formula & symmetry & case & theory & remark & result \\
\hline
NaAgCaSnS4 & No. 82 & - & DFT-PBEsol & without LO-TO splitting & ω_max(Γ) 332 1/cm \\
TlGeI3 & No. 148 & - & DFT-PBEsol & - & min. optical phonon freq. at Γ (imag. as negative) 23.88 1/cm; relative permittivity εr (electronic contribution, averaged over directions) 7.154; n∞ (orientational average) 2.675 \\
Sr2GeAl7 & No. 115 & - & SevenNet-0 (machine-learned potential) & - & compression modulus 50 GPa \\
Pb3CdSeTe3 & No. 38 & - & PET-OMAD-S (machine-learned potential) & - & average volume per atom 31.4 Å^3/atom \\
ordered Cd0.6Hg0.4S & No. 160 & -2% strain applied along the [0001] axis & r2SCAN+D3(BJ) & - & average volume per atom 25.1 Å^3/atom \\
Zr4CdSiC2 & No. 187 & - & SevenNet-0 (machine-learned potential) & - & min. optical phonon freq. at Γ (imag. as negative) 56.93 1/cm \\
ordered Sc0.25In0.25Al0.5N & No. 115 & - & PET-OMat-S+D3(BJ) (machine-learned potential) & - & GH 67.36 GPa; isotropic Young's modulus in the Voigt–Reuss–Hill (VRH) scheme 177.7 GPa; elastic stiffness constant C11 291.7 GPa; elastic stiffness constant C12 63.61 GPa; elastic stiffness constant C13 137.6 GPa; elastic stiffness constant C33 210.2 GPa \\
MgHf2Sn & P4/mmm & - & SCAN & - & N(E) within ~0.2 eV of EF 0.734 states/eV per atom; mean carrier speed at the Fermi energy 4.576 10⁵ m/s \\
ordered Cd0.2Mg0.8S0.4Te0.6 & No. 8 & - & DFT-PBEsol & - & GH 14.03 GPa; isotropic Young's modulus in the Voigt–Reuss–Hill (VRH) scheme 38.00 GPa; highest Gamma-point phonon wavenumber of the calculated cell 339.9 1/cm; VRH Poisson's ratio 0.355; polycrystalline P-wave velocity 4.056 km/s; polycrystalline shear wave velocity 1.925 km/s \\
Ti3TaGe2 & No. 164 & - & DFT-r2SCAN & - & ρph(300 K) in the ab plane 74.66 μΩ-cm; ρph(300 K) along c 27.81 μΩ-cm; λe-ph 0.403; electron MFP at 300 K 3.889 nm \\
MoCuFeAl & No. 99 & - & SevenNet-0 (machine-learned potential) & doubtful: it relaxed to a cell whose proportions differ from the given one's by over 8% & GH 51.57 GPa; isotropic Young's modulus in the Voigt–Reuss–Hill (VRH) scheme 141.8 GPa; elastic stiffness constant C11 220.4 GPa; elastic stiffness constant C12 170.7 GPa; elastic stiffness constant C13 173.6 GPa; elastic stiffness constant C33 226.1 GPa \\
AsF4 & P1 & at 6 GPa & DD-r2SCANH+SOC & - & calculated lowest direct bandgap 8.984 eV \\